Computed values

When C on N's site next to a vacancy of N in beta-Si3N4 (space group P63/m) (charge +1, spin 1/2, on the N site with 3 Si at a mean 1.74 Å and the N site with 3 Si at a mean 1.74 Å, about C1 symmetry, nucleus: N with 3 Si at 1.72 to 1.74 Å, 2.8 Å from the atom with the most spin) is calculated with r2SCAN on HSE06 geometries (remark: this charge is never the stable one; in a test radical the isotropic part was over 25% off the all-electron value), the isotropic ¹⁴N hyperfine coupling a is 7.23 MHz and the axial ¹⁴N hyperfine coupling b (A∥ = a + 2b) is 1.66 MHz.